Computed values

β-Si3N4(0001) surface with OH and NH densities of 6.0 and 6.0 nm⁻², respectively, reaction O-H* + HfCp2Cl2 → O-Hf(C5H5)2Cl* + HCl (HfCp2Cl2 = dichlorobis(cyclopentadienyl)hafnium), supercell area 1.50 nm², p_gas = 10 Pa / transition-state theory on ωB97M-V//r2SCAN+rVV10 (remark: r2SCAN+rVV10 missed its lab check on sticking probabilities; the saddle may be that of another motion; the slab has a lower form) / common logarithm of the net per-site reaction rate in s⁻¹ at 150 °C, competition from other reactions ignored 0.2 / common logarithm of the net per-site reaction rate in s⁻¹ at 250 °C, competition from other reactions ignored 0.0 / common logarithm of the net per-site reaction rate in s⁻¹ at 350 °C, competition from other reactions ignored -0.2 / common logarithm of the net per-site reaction rate in s⁻¹ at 450 °C, competition from other reactions ignored -0.3
amorphous SiO2 surface with an OH density of 4.1 nm⁻², reaction O-[C5H13O2Si]* + Hf(NEtMe)4 → O-Hf(NEtMe)3* + [C5H13O2Si]NEtMe (Hf(NEtMe)4 = tetrakis(ethylmethylamido)hafnium) at a full inhibitor layer of trimethoxy(propyl)silane (bound by Si(nPr)(OMe)3 + H* → SiC5H13O2* + CH4O; 2.8 per nm²), less one molecule per cell,, supercell area 1.45 nm², p_gas = 10 Pa / transition-state theory on optB88-vdW//r2SCAN+rVV10 (remark: not checked against measurements; crowded by its periodic images; one patch of a glass that a learned potential made; the slab has a lower form; with estimated vibrations) / common logarithm of the net per-site reaction rate in s⁻¹ at 150 °C, competition from other reactions ignored -20.9 / common logarithm of the net per-site reaction rate in s⁻¹ at 250 °C, competition from other reactions ignored -16.9 / common logarithm of the net per-site reaction rate in s⁻¹ at 350 °C, competition from other reactions ignored -15.4
amorphous MoO3 with 4.1 OH per nm² (a model of molybdenum's native oxide), reaction Hf(NMe2)4 → Hf(NMe2)3* + NMe2* (Hf(NMe2)4 = tetrakis(dimethylamido)hafnium) at a full inhibitor layer of (dimethylamino)trimethylsilane (bound by SiMe3(NMe2) + H* → SiC3H9* + C2H7N; 2.7 per nm²), 1.46 nm² cell, gas at 10 Pa / transition-state theory on HSE06-D3(BJ)//r2SCAN+rVV10 (remark: not checked against measurements; a surface atom is drawn up, over an unknown barrier; from a constrained structure, not a true saddle; one patch of a glass that a learned potential made; the product can fall back, so it assumes a further step that takes 1 s; with estimated vibrations) / common logarithm of the net per-site reaction rate in s⁻¹ at 150 °C, competition from other reactions ignored -15.7 / common logarithm of the net per-site reaction rate in s⁻¹ at 250 °C, competition from other reactions ignored -15.8 / common logarithm of the net per-site reaction rate in s⁻¹ at 350 °C, competition from other reactions ignored -15.8
amorphous Al2O3 surface with an OH density of 7.2 nm⁻², reaction [C5H9O2]* + MoO2Cl2 → Cl* + [C5H9O2]MoO2Cl* at a full inhibitor layer of pivalic acid (bound by tBuCOOH + OH* → C5H9O2* + H2O; 3.6 per nm²), supercell area 1.11 nm², p_gas = 10 Pa / transition-state theory on optB88-vdW//r2SCAN+rVV10 (remark: not checked against measurements; a higher saddle may lie on the way; an unconfirmed saddle; one patch of a glass that a learned potential made; the product can fall back, so it assumes a further step that takes 1 s; the slab has a lower form; with estimated vibrations) / common logarithm of the net per-site reaction rate in s⁻¹ at 250 °C, competition from other reactions ignored -21.2 / common logarithm of the net per-site reaction rate in s⁻¹ at 400 °C, competition from other reactions ignored -19.5 / common logarithm of the net per-site reaction rate in s⁻¹ at 550 °C, competition from other reactions ignored -18.3
clean Mo(110) surface, reaction Hf(NMe2)4 → C8H23HfN4* + H* (by C-H scission; Hf(NMe2)4 = tetrakis(dimethylamido)hafnium) at a full inhibitor layer of butylphosphonic acid (bound by BuPO3H2 → PC4H10O3* + ½ H2; 5.9 per nm²), less one molecule per cell,, supercell area 1.54 nm², p_gas = 10 Pa / transition-state theory on optB88-vdW//r2SCAN+rVV10 (remark: not checked against measurements; a structure isn't fully relaxed; from a constrained structure, not a true saddle; the final products' energy is unknown; the inhibitors move aside, over an unknown barrier; the reference layer relaxed to a lower form; with estimated vibrations) / common logarithm of the net per-site reaction rate in s⁻¹ at 150 °C, competition from other reactions ignored -84.0 / common logarithm of the net per-site reaction rate in s⁻¹ at 250 °C, competition from other reactions ignored -69.1 / common logarithm of the net per-site reaction rate in s⁻¹ at 350 °C, competition from other reactions ignored -59.0
clean Cu(111) surface, reaction Ru(EtCp)2 → Ru(EtCp)* + EtCp* (Ru(EtCp)2 = bis(ethylcyclopentadienyl)ruthenium) at a full inhibitor layer of acetic acid (bound by AcOH → C2H3O2* + ½ H2; 6.7 per nm²), less one molecule per cell,, supercell area 1.48 nm², p_gas = 10 Pa / transition-state theory on r2SCAN+rVV10 (remark: not checked against measurements; a product has no bond to the surface, and might desorb; an unconfirmed saddle; the inhibitors move aside, over an unknown barrier; the product can fall back, so it assumes a further step that takes 1 s; with estimated vibrations) / common logarithm of the net per-site reaction rate in s⁻¹ at 150 °C, competition from other reactions ignored -32.8 / common logarithm of the net per-site reaction rate in s⁻¹ at 250 °C, competition from other reactions ignored -29.0 / common logarithm of the net per-site reaction rate in s⁻¹ at 350 °C, competition from other reactions ignored -26.4
clean W(110) surface, reaction Ru(EtCp)2 → C14H17Ru* + H* (by C-H scission; Ru(EtCp)2 = bis(ethylcyclopentadienyl)ruthenium) at a full inhibitor layer of butanethiol (bound by BuSH → C4H9* + S* + ½ H2; 2.7 per nm²), supercell area 1.48 nm², p_gas = 10 Pa / transition-state theory on rev-vdW-DF2//r2SCAN+rVV10 (remark: not checked against measurements; an unconfirmed saddle; assumes that the H is carried off; the inhibitors move aside, over an unknown barrier; with estimated vibrations) / common logarithm of the net per-site reaction rate in s⁻¹ at 150 °C, competition from other reactions ignored -7.7 / common logarithm of the net per-site reaction rate in s⁻¹ at 250 °C, competition from other reactions ignored -6.6 / common logarithm of the net per-site reaction rate in s⁻¹ at 350 °C, competition from other reactions ignored -5.8
clean TiN(100), reaction [C5H7O2]* + Ru(PhEt)(Et-chd) → [C5H7O2]Ru(PhEt)* + Et-chd (Ru(PhEt)(Et-chd) = (1-ethyl-1,4-cyclohexadiene)(ethylbenzene)ruthenium) at a full inhibitor layer of acetylacetone (enol) (bound by Hacac → C5H7O2* + ½ H2; 3.4 per nm²), supercell area 1.78 nm², p_gas = 10 Pa / transition-state theory on r2SCAN+rVV10 (remark: not checked against measurements; from a constrained structure, not a true saddle; the final products' energy is unknown; with estimated vibrations) / common logarithm of the net per-site reaction rate in s⁻¹ at 150 °C, competition from other reactions ignored -55.2 / common logarithm of the net per-site reaction rate in s⁻¹ at 250 °C, competition from other reactions ignored -44.9 / common logarithm of the net per-site reaction rate in s⁻¹ at 350 °C, competition from other reactions ignored -37.9
amorphous HfO2 surface with an OH density of 6.7 nm⁻², reaction O-H* + HfCp2Cl2 → O-Hf(C5H5)Cl2* + CpH (HfCp2Cl2 = dichlorobis(cyclopentadienyl)hafnium) at a full inhibitor layer of (dimethylamino)trimethylsilane (bound by SiMe3(NMe2) + H* → SiC3H9* + C2H7N; 2.5 per nm²), supercell area 1.19 nm², p_gas = 10 Pa / transition-state theory on ωB97M-V//r2SCAN+rVV10 (remark: not checked against measurements; from a constrained structure, not a true saddle; one patch of a glass that a learned potential made; other bonds change too; with estimated vibrations) / common logarithm of the net per-site reaction rate in s⁻¹ at 150 °C, competition from other reactions ignored -25.6 / common logarithm of the net per-site reaction rate in s⁻¹ at 250 °C, competition from other reactions ignored -21.1 / common logarithm of the net per-site reaction rate in s⁻¹ at 350 °C, competition from other reactions ignored -18.1
amorphous Ta2O5 surface with an OH density of 4.7 nm⁻², reaction OH* + aniline → NHPh* + H2O, supercell area 1.27 nm², p_gas = 10 Pa / transition-state theory on r2SCAN+rVV10 (remark: this method missed its lab check on sticking probabilities; one patch of a glass that a learned potential made; the slab has a lower form) / common logarithm of the net per-site reaction rate in s⁻¹ at 150 °C, competition from other reactions ignored -2.5 / common logarithm of the net per-site reaction rate in s⁻¹ at 250 °C, competition from other reactions ignored -0.1 / common logarithm of the net per-site reaction rate in s⁻¹ at 350 °C, competition from other reactions ignored -0.2 / common logarithm of the net per-site reaction rate in s⁻¹ at 450 °C, competition from other reactions ignored -0.3
amorphous RuO2 film on Ru(0001) bearing 3.8 OH/nm² (model of the native oxide on Ru), reaction Ru(tmm)(CO)3 → Ru(tmm)(CO)2* + CO (Ru(tmm)(CO)3 = tricarbonyl(trimethylenemethane)ruthenium) at a full inhibitor layer of aniline (bound by aniline + OH* → C6H6N* + H2O; 3.8 per nm²), less one molecule per cell,, supercell area 1.57 nm², p_gas = 10 Pa / transition-state theory on rev-vdW-DF2//r2SCAN+rVV10 (remark: not checked against measurements; from a constrained structure, not a true saddle; its electronic state is in doubt; one patch of a glass that a learned potential made; the true top may be higher; with estimated vibrations) / common logarithm of the net per-site reaction rate in s⁻¹ at 150 °C, competition from other reactions ignored -13.1 / common logarithm of the net per-site reaction rate in s⁻¹ at 250 °C, competition from other reactions ignored -10.9 / common logarithm of the net per-site reaction rate in s⁻¹ at 350 °C, competition from other reactions ignored -9.3
Cl-terminated Si(100)-(2×1), one Cl per surface dimer atom, reaction Ru(dmbd)(CO)3 → Ru(dmbd)(CO)2* + CO (Ru(dmbd)(CO)3 = tricarbonyl(2,3-dimethylbutadiene)ruthenium), supercell area 1.18 nm², p_gas = 10 Pa / transition-state theory on optB88-vdW//r2SCAN+rVV10 (remark: r2SCAN+rVV10 missed its lab check on sticking probabilities; the saddle may be that of another motion) / common logarithm of the net per-site reaction rate in s⁻¹ at 150 °C, competition from other reactions ignored -12.9 / common logarithm of the net per-site reaction rate in s⁻¹ at 250 °C, competition from other reactions ignored -10.4 / common logarithm of the net per-site reaction rate in s⁻¹ at 350 °C, competition from other reactions ignored -8.7 / common logarithm of the net per-site reaction rate in s⁻¹ at 450 °C, competition from other reactions ignored -7.4
bare Ru(0001), reaction RuO4 → RuO3* + O* at a full inhibitor layer of iodoethane (bound by EtI → C2H4* + I* + ½ H2; 2.5 per nm²), less one molecule per cell,, 1.57 nm² cell, gas at 10 Pa / transition-state theory on rev-vdW-DF2//r2SCAN+rVV10 (remark: not checked against measurements; its electronic state is in doubt; with estimated vibrations) / common logarithm of the net per-site reaction rate in s⁻¹ at 150 °C, competition from other reactions ignored 4.3 / common logarithm of the net per-site reaction rate in s⁻¹ at 250 °C, competition from other reactions ignored 4.3 / common logarithm of the net per-site reaction rate in s⁻¹ at 350 °C, competition from other reactions ignored 4.2
AlN(0001), with NH2 on three in four of the top Al atoms and NH3 on the rest, reaction Ru(acac)2(CO)2 → Ru(acac)2(CO)* + CO (Ru(acac)2(CO)2 = bis(acetylacetonato)dicarbonylruthenium), 1.00 nm² cell, gas at 10 Pa / transition-state theory on rev-vdW-DF2//r2SCAN+rVV10 (remark: this method missed its lab check on sticking probabilities; crowded by its periodic images; the polar slab has an unscreened field; with estimated vibrations) / common logarithm of the net per-site reaction rate in s⁻¹ at 150 °C, competition from other reactions ignored -23.3 / common logarithm of the net per-site reaction rate in s⁻¹ at 250 °C, competition from other reactions ignored -19.7 / common logarithm of the net per-site reaction rate in s⁻¹ at 350 °C, competition from other reactions ignored -17.2 / common logarithm of the net per-site reaction rate in s⁻¹ at 450 °C, competition from other reactions ignored -15.3
Cu2O(100) slab with 5.6 bridge-bonded OH per nm² (native Cu oxide model), reaction [C2H3O2]* + Ru(EtCp)2 → EtCp* + [C2H3O2]Ru(EtCp)* (Ru(EtCp)2 = bis(ethylcyclopentadienyl)ruthenium) at a full inhibitor layer of acetic acid (bound by AcOH + OH* → C2H3O2* + H2O; 5.6 per nm²), supercell area 1.43 nm², p_gas = 10 Pa / transition-state theory on r2SCAN+rVV10 (remark: not checked against measurements; a higher saddle may lie on the way; a surface atom is drawn up, over an unknown barrier; no saddle was found; the product can fall back, so it assumes a further step that takes 1 s; the products lie above the transition state; with estimated vibrations) / common logarithm of the net per-site reaction rate in s⁻¹ at 150 °C, competition from other reactions ignored -54.2 / common logarithm of the net per-site reaction rate in s⁻¹ at 250 °C, competition from other reactions ignored -46.5 / common logarithm of the net per-site reaction rate in s⁻¹ at 350 °C, competition from other reactions ignored -41.2
Si0.5Ge0.5(100)-(2×1), with one Cl on each dimer atom, reaction B2H6 → B2H5* + H*, 1.22 nm² cell, gas at 10 Pa / transition-state theory on HSE06-D3(BJ)//r2SCAN+rVV10 (remark: r2SCAN+rVV10 missed its lab check on sticking probabilities; a lower path may exist; one random arrangement of the alloy; the product can fall back, so it assumes a further step that takes 1 s; with estimated vibrations) / common logarithm of the net per-site reaction rate in s⁻¹ at 150 °C, competition from other reactions ignored -19.4 / common logarithm of the net per-site reaction rate in s⁻¹ at 250 °C, competition from other reactions ignored -17.2 / common logarithm of the net per-site reaction rate in s⁻¹ at 350 °C, competition from other reactions ignored -16.4 / common logarithm of the net per-site reaction rate in s⁻¹ at 450 °C, competition from other reactions ignored -15.8